Simulation summary

Q: What does r2SCAN give for Th diffusion along the coincidence interface of Ir(111) with N-terminated wurtzite AlN(000-1) (4:3 coincidence cell, rotation angle 30°, AlN strained by 1% and 1%) (remark: this method missed its lab check; an idealized interface)?
A: The substitutional Th energy relative to the most stable Th site there is 0.51 eV, the excess energy of the Th_Ir–V_Ir defect complex over the most favorable Th state there is 0.00 eV and the energy of the Th interstitial/interstitialcy relative to the lowest-energy Th configuration there is 1.07 eV.

Q: What does r2SCAN+rVV10 give for migration of Th atoms through the bulk iridium lattice (remark: the same calculation in r2SCAN missed its lab check)?
A: The substitutional Th energy relative to the most stable Th site there is 0.00 eV and the excess energy of the Th_Ir–V_Ir defect complex over the most favorable Th state there is 0.62 eV.